HSE06 predicts that trigonal PdTl₂F₆ [P3̄m1] has a cell length a of 6.004 angstrom, a length of lattice vector c of 4.988 angstrom, a calculated density of 6.709 g/cm³, a ⟨dNN⟩ of 2.157 angstrom and a min. internuclear distance of 1.907 angstrom.
PBEsol gives Hf2Ti2Cr3N7 [R3m] a cell length a of 3.058 angstrom and a length of lattice vector c of 49.41 angstrom.
PBEsol gives N_C in tetragonal tantalum carbide [I4/mmm] (under -1.6% of biaxial strain in the (001) plane, 1 in 16) a cell length a of 3.092 angstrom, a length of lattice vector c of 4.460 angstrom, an average bond length at the dopant site (6 nearest neighbors) of 2.254 angstrom and a relative change in volume per atom of -0.069 %.
HSE06 predicts that monoclinic MgCd₂ZnTe₄ [Cm] has a cell length a of 7.862 angstrom, a unit-cell parameter b of 4.542 angstrom, a length of lattice vector c of 14.95 angstrom, a calculated density of 5.134 g/cm³, a ⟨dNN⟩ of 2.761 angstrom and a mean separation ⟨d⟩ between magnesium and its 4 closest neighbors of 2.788 angstrom.
r2SCAN predicts that tetragonal Ti₃AuAl₂ [P4/mmm] has a cell length a of 2.842 angstrom, a length of lattice vector c of 12.04 angstrom, a calculated density of 6.735 g/cm³, a ⟨dNN⟩ of 2.818 angstrom and a min. internuclear distance of 2.806 angstrom.
r2SCAN predicts that Na_Zr in monoclinic YZr₂Zn₉ [C2/m] (1 in 6) has a cell length a of 9.088 angstrom, a unit-cell parameter b of 5.243 angstrom, a length of lattice vector c of 8.876 angstrom, an average bond length at the dopant site (16 nearest neighbors) of 3.138 angstrom and a relative change in volume per atom of 0.321 %.
r2SCAN predicts that tetragonal MgNiIn₅ [P4/mmm] has a cell length a of 4.484 angstrom and a length of lattice vector c of 7.662 angstrom.
HSE06 predicts that P_O (4-fold site) in fergusonite lutetium niobate (3.12% P) has a cell length a of 7.021 angstrom, a unit-cell parameter b of 11.01 angstrom, a length of lattice vector c of 5.058 angstrom, an average distance from the dopant site to its nearest neighbor of 2.331 angstrom and a relative change in volume per atom of 3.193 %.
r²SCAN+D3(BJ) predicts that Br_Te (site 3 of 3) in trigonal TiPt₂Se₃Te₃ [P3m1] (1 in 12) has a cell length a of 3.836 angstrom, a length of lattice vector c of 16.71 angstrom, an average bond length at the dopant site (3 nearest neighbors) of 2.689 angstrom and a relative change in volume per atom of 0.219 %.
PBEsol predicts that cubic Mn₃Co [Fm3̄m] (remark: doubtful) has a cell length a of 5.612 angstrom.
r2SCAN predicts that P_N (site 1 of 5) in trigonal Ti₃Cr₃CN₅ [P3m1] (1 in 20) (remark: not the ground state) has a cell length a of 3.014 angstrom, a length of lattice vector c of 14.63 angstrom, an average bond length at the dopant site (6 nearest neighbors) of 2.281 angstrom and a relative change in volume per atom of 2.519 %.
r2SCAN predicts that Cd2SSe [Pmm2] has a cell length a of 4.248 angstrom, a unit-cell parameter b of 12.77 angstrom and a length of lattice vector c of 5.997 angstrom.